Simulation summary

Oxygen replacing nitrogen in wurtzite AlN (charge 0, spin 1/2, about Cs symmetry, nucleus: Al with 3 N at 1.86 to 1.87 Å and 1 O at 1.87 Å, 3.2 Å from the atom with the most spin) was studied in DFT-HSE06 (remark: this charge is never the stable one; the isotropic part lacks core polarization), where its isotropic ²⁷Al hyperfine coupling a equals 17.7 MHz and its axial ²⁷Al hyperfine coupling b (A∥ = a + 2b) equals 1.55 MHz. Within ωB97M-V//ωB97X-D3(BJ), the gas-phase dissociative electron attachment e⁻ + IrCp(thf) → Ir(thf)⁻ (as loosely held pieces) + Cp (thf: tetrahydrofuran) (remark: not checked against measurements; a ground state's spin is unsure) is found to have a thermochemical threshold energy at 0 K of 2.34 eV.